| compound | case | theory | remark | result |
|---|---|---|---|---|
| one H sitting in an O vacancy of amorphous In-Ta oxide having In:Ta = 5:1 | 6 electron-trapping sites sampled, Fermi level at the CBM | DD-PBE0 | a learned potential made the glass; not checked against measurements; single trapped electrons weren't searched, and may be lower in hybrids | proportion of sites with a stable charge of +1 100 % |
| one H sitting in an O vacancy of amorphous In-Ti oxide having In:Ti = 5:1 | 11 electron-trapping sites sampled, Fermi level at the CBM | hybrid DFT (HSE06) | a learned potential made the glass; not checked against measurements; single trapped electrons weren't searched, and may be lower in hybrids | proportion of sites with a stable charge of +1 100 % |
| substitutional hydrogen on an oxygen site, H_O, in amorphous indium gallium zinc oxide (In:Ga:Zn = 3:1:1) | 21 electron-trapping sites sampled, Fermi level at the CBM | hybrid DFT (HSE06) | a learned potential made the glass; not checked against measurements | proportion of sites with a stable charge of +1 100 % |
| an O vacancy holding one H in amorphous In-Ga oxide (In:Ga = 2:1) | 18 sampled sites that can trap electrons, Fermi level at the conduction band minimum | DFT (r2SCAN) | a learned potential made the glass; not checked against measurements | proportion of sites with a stable charge of +1 100 % |
| H_i in a-In-La-O (In:La = 5:1) | 12 electron-trapping sites sampled, Fermi level at the CBM | HISS | a learned potential made the glass; not checked against measurements | proportion of sites with a stable charge of +1 92 %; proportion of sites with a stable charge of -1 8 % |